First-principles data

Formula  Symmetry  System  Method  Near-Fermi-level density of states (DOS, window half-width ≈ 0.4 eV) [states/eV per atom]
Hf4Nb2TiC7  Imm2  neutral Hf vacancy (site 1 of 4), 28-atom cell  SG4  0.257